CaLa2O4 (Fd-3m) / r2SCAN / distance to the next valence band 0.00 eV